Within r2SCAN, Zn$_{2}$Li (Cmmm) is found to have a net magnetization of 0.0 μB/atom. Cs2AgGaF6 (P63mc) was studied in r2SCAN+rVV10, where its net magnetization equals 0.0 μB/atom. XeICl (P2$_{1}$/c) was studied in r2SCAN+rVV10, where its net magnetization equals 0.0 μB/atom. AgBiI$_{4}$O$_{12}$ (Cc) was studied in rev-vdW-DF2, where its net magnetization equals 0.0 μB/atom. RhMoB (Pnma) was studied in r2SCAN, where its net magnetization equals 0.0 μB/atom. GaY$_{3}$O$_{6}$ (Cmc2$_{1}$) was studied in r2SCAN, where its net magnetization equals 0.0 μB/atom. SbOBr (P2$_{1}$) was studied in r2SCAN+D4, where its net magnetization equals 0.0 μB/atom. Within optB86b-vdW, BiThTe (P4/nmm) is found to have a net magnetization of 0.0 μB/atom. Within r2SCAN+rVV10, SmRbSe$_{2}$ (R$\bar{3}$m) (remark: 4f moments left out) is found to have a net magnetization of 0.0 μB/atom. CuKS (Pnma) was studied in HSE06, where its net magnetization equals 0.0 μB/atom. InNi$_{3}$C (Pm$\bar{3}$m) was studied in r2SCAN, where its net magnetization equals 0.0 μB/atom. Sn$_{2}$Cu$_{6}$Ra (P4/mmm) was studied in r2SCAN, where its net magnetization equals 0.0 μB/atom. Within r2SCAN, Fe$_{3}$Se$_{2}$S$_{4}$ (P2$_{1}$/c) is found to have a net magnetization of 0.0 μB/atom. Within r2SCAN, Mg$_{2}$RbAs$_{2}$H (I4mm) is found to have a net magnetization of 0.0 μB/atom. Within HSE06, MoHf$_{2}$Li$_{10}$N$_{8}$ (P2$_{1}$/m) is found to have a net magnetization of 0.0 μB/atom. Within r2SCAN+rVV10, SrAs (R$\bar{3}$m) is found to have a net magnetization of 0.0 μB/atom.